{"compound": "a free-standing (201) film of 8 cation layers cut from antipolar orthorhombic (Pbca) Hf0.5Zr0.5O2", "system": "indexed on a 10.0 × 5.2 × 5.1 Å cell, Hf and Zr in alternate planes, bare", "method": "r2SCAN+rVV10", "remark": "not checked against measurements", "surface stress f along the 5.24 Å cell axis (f > 0 for tension) [N/m]": -1.01, "surface stress σs perpendicular to the 5.24 Å cell vector (negative if compressive) [N/m]": 7.42, "shear surface stress along the 5.24 Å cell edge (absolute value) [N/m]": 0.00}